DFT results

compound  space group  system  method  remark  result
bare (10-10) face of AlN  -  F atom (bonded to Si; one of 2 alike) of intact adsorbed SiF4, surface concentration Γ = 1.08 nm⁻²  HSE06 ΔSCF on r²SCAN+rVV10 geometries  its lab check passed, but had no case like this; at best metastable, as a reacted form is lower; less sure, as electrons probably drifted into a level that the hole pulls down  F 1s XPS binding energy referred to the vacuum level of the surface before adsorption and calibrated to a single measured peak 694.01 eV
amorphous InGaZnO4 (quenching rate = 270 K/ps) containing one interstitial O2 molecule  -  adjacent to a void, where the charge 0 state is a triplet O2 molecule with no metal bound to either O  HSE06 (relaxed in HSE06)  a learned potential made the glass; not checked against measurements, and a related check on crystals missed; one site in one model; includes a lasting rearrangement of the glass  transition level ε(2-/0) measured down from the CBM 0.85 eV; transition level ε(-/0) measured down from the CBM 0.75 eV; transition level ε(2-/-) measured down from the CBM 0.94 eV
MoP (molybdenum phosphide)  No. 187  unsupported 0.49-nm-thick nanosheet with (11-20) faces, made, number of atomic layers N = 3  PBEsol + non-self-consistent spin-orbit coupling on rescaled r²SCAN geometries  -  DOS at E_F 0.328 states/(eV atom)
V_O with added F near the a-Al2O3/a-InGaZnO4 interface  -  within non-crystalline Al2O3, 0.4 Å from interface no. 2  HISS  one site in one model; shallow levels aren't counted  lowest-formation-energy charge state across the whole amorphous InGaZnO4 band gap 1 e
the reaction cyclo[C(C(C)(CH2))CHCHC(CO)CHCH]* → cyclo[C(C(C)(CH2))CHCHCCHCH]* + CO* on Ru(10-11)  -  -  rev-vdW-DF2  -  carbon–carbon distance in the transition structure (bond being broken) 1.79 angstrom; modulus of the imaginary harmonic frequency of the transition structure on a rigid slab 358 1/cm; total net Bader charge of the adsorbed species in the TS geometry -1.33 e; zero-point energy correction to the forward activation energy -0.09 eV
beta-Si3N4  -  C-P pair (CN–PSi), charge -1, spin 1/2, on the N site with 3 Si at a mean 1.74 Å, about Cs symmetry, nucleus: P with 1 C at 1.71 Å and 3 N at 1.73 to 1.82 Å, part of the defect and with the most spin  HSE06  this charge is never the stable one; the isotropic part lacks core polarization  isotropic component of the phosphorus-31 hyperfine tensor 2885 MHz; dipolar ³¹P hyperfine coupling T (A∥ = A_iso + 2T) 112 MHz
Mo(110), with half a layer of O in threefold hollows (2×1)  -  etch step HBr(g) → Br (on 3 Mo) + H (on 1 O) (HBr splitting its H-Br bond, starting over Mo and O), 1.12 nm² cell  r²SCAN+rVV10  not checked against measurements  adsorption energy E_ads prior to reaction, with negative values for exothermic adsorption -0.48 eV; reaction energy referenced to the separated reactants -1.68 eV
tetragonal P42/nmc phase of Hf0.5Zr0.5O2 with Gd (6.25% of cation sites) and Ga (6.25% of cation sites), charge-balanced by vacancies on 3.12% of the O sublattice  -  0 GPa, Hf14Zr14Gd2Ga2O62 quasirandom supercell, single configuration  r²SCAN+rVV10  -  volumetric mass density 8.145 g/cc; effective polar phonon frequency 251 1/cm
amorphous In-Ga-Zn oxide (In:Ga:Zn = 3:1:2)  -  In atom (bonded to 6 O at 2.02 to 2.52 Å), defect-free, quenched sample 1  LAK on r²SCAN geometries  such values missed their lab check, which had only other elements; a learned potential made the glass  C_Q (e²qQ/h) of ¹¹⁵In -253 MHz
clean amorphous HfO2 surface  -  etch step CH3F(g) → CH3 (on 1 O) + F (on 1 Hf) (CH3F breaking its C-F bond), surface unit cell of 1.19 nm²  HSE06-D3(BJ)//r²SCAN+rVV10  not checked against measurements; one patch of a glass that a learned potential made  intrinsic activation energy (relative to the adsorbed reactant) 1.25 eV; TS energy relative to separated reactants 0.30 eV; reverse barrier 2.20 eV
Ta2AlC (tantalum aluminum carbide)  No. 194  H bound to the C vacancy, H in 6-fold Ta coordination  PBEsol on rescaled r²SCAN geometries  not checked against measurements  interstitial H–vacancy binding energy without zero-point correction (positive = attractive) 0.97 eV; vacancy trap binding energy for the hydrogen interstitial (attraction positive, r2SCAN ZPVE included) 1.00 eV
gaseous CrCp2  -  name: bis(cyclopentadienyl)chromium  PBE0-D3(BJ)//ωB97X-D3(BJ)  -  vertical ionisation energy (VIE) 5.36 eV; adiabatic IP 5.31 eV
alpha-quartz SiO2  No. 154  vacancy-vacancy pair (VO–VSi), M_tot = 0 μ_B at q = 0, M_tot = 1 μ_B at q = -1, metastable state at q = -1  HISS  a lower electronic state was found; one vibration describes it poorly; such values missed their lab check  electron–phonon coupling strength (Huang–Rhys factor) in charge state 0, from the geometry of charge state -1 93; effective vibrational quantum ħΩ at charge 0 along the generalized coordinate Q between charge states 0 and -1 43 meV; electron–phonon coupling strength (Huang–Rhys factor) in charge state -1, from the geometry of charge state 0 320; effective vibrational quantum ħΩ at charge -1 along the generalized coordinate Q between charge states 0 and -1 14 meV
the reaction CH3C(CH2)N* → CH3C(CH)N* + H* on W(110)  -  -  rev-vdW-DF2  -  stretched C-H bond length in the TS geometry (bond breaking) 1.53 angstrom; modulus of the imaginary harmonic frequency of the transition structure on a rigid slab 1040 1/cm; total net Bader charge of the adsorbed species in the TS geometry -1.46 e; zero-point energy correction to the forward activation energy -0.12 eV
amorphous In-Ga-Zn oxide (In:Ga:Zn = 1:1:4)  -  nearest metal to an H on metal at interstitial H (charge -1)  r²SCAN ΔSCF  not checked against measurements; a learned potential made the glass; some sites include a lasting rearrangement of the glass; most sites probably have a lower form  1σ spread of the Ga 2p core-level binding-energy shift over 4 sites where that atom is Ga 0.33 eV; 1σ spread of the Zn 2p core-level binding-energy shift over 10 sites where that atom is Zn 0.15 eV
brookite TiO2 alloyed with Zr on the Ti sublattice (1 Zr per 16 formula units)  -  no external stress  r²SCAN+rVV10  this method missed its lab check; these methods wrongly put other TiO2 phases below rutile; the brookite cell's phonons weren't tested  energy with the rutile phase taken as zero -18.8 meV per formula unit